DFT results

Formula, Space group, Method, r²SCAN-calculated μ_0M_s [T]
monoclinic CaMn3GeO8, "Cm, No. 8", r2SCAN, 0.08
tetragonal rubidium tetrafluoroferrate(III), "I41/a, No. 88", r2SCAN, 0.00
hexagonal FeCo2Ir2 intermetallic, "P63/mmc, No. 194", r2SCAN, 0.19
tetragonal TlFeF4 (thallium iron fluoride), "P4/mmm, No. 123", r2SCAN, 0.00
rhombohedral Ca3FeIrO6 (calcium iron iridium oxide), "R-3c, No. 167", r2SCAN, 0.00
rhombohedral iron(III) bromide, "R-3, No. 148", r2SCAN, 0.00
rhombohedral MnPtF6 (manganese platinum fluoride), "R-3, No. 148", r2SCAN, 0.00
τ-MnAl, P4/mmm, r2SCAN, 0.00